{"compound": "amorphous InGaZnO4 generated with a cooling rate of 270 K/ps", "system": "O atom (neighbours Zn at 1.98 Å (which has 4 O), Zn at 2.18 Å (4 O), In at 2.21 Å (6 O), In at 2.25 Å (6 O); 1.75 Å from the defect) at an O vacancy holding one H (charge +1; as H on metal; the missing O was bonded to 1 In, 1 Ga and 2 Zn; nearest metals Ga at 1.9 Å, Zn at 2.0 Å, In at 2.1 Å, Zn at 2.6 Å and Ga at 3.5 Å)", "method": "r²SCAN", "remark": "not checked against measurements; a learned potential made the glass; without the cell's charged background, about 0.2 eV higher per unit of positive charge; with the core hole its sign may differ", "initial-state O 1s binding-energy shift (relative to its element's mean in the defect-free film) [eV]": 0.11, "initial-state O 1s binding-energy shift (relative to the same atom without the defect) [eV]": 0.64}